DFT results

BaSrS2O8 (R-3), P = 5 GPa by PBEsol0+SOC → calculated smallest direct gap 9.103 eV
RbZnAs (P63/mmc) by r2SCANh → calculated smallest direct gap 1.202 eV
BaB2SiTe6 (P1) by HSE → calculated smallest direct gap 2.221 eV
C6H4ClNO2 (P1), P = 2 GPa by r2SCAN+rVV10 → calculated smallest direct gap 3.526 eV
antifluorite Mg2Si, sheared by +3% between the [001] and [110] axes by LDA (remark: doubtful: the gap is so narrow that the bands may be crossed or inverted) → calculated smallest direct gap 1.877 eV; vs experiment: unstrained Mg2Si (Fm-3m): smallest direct gap = 2.17 eV
LaCu2BiO2Se2 (P4mm), +1.5% (100) biaxial strain by LC-ωPBE → calculated smallest direct gap 5.313 eV
TlHgInCl6 (P312) by DD-r2SCANH → calculated smallest direct gap 5.543 eV
Li2Na2SeTe (P4mm) by LAK → calculated smallest direct gap 2.404 eV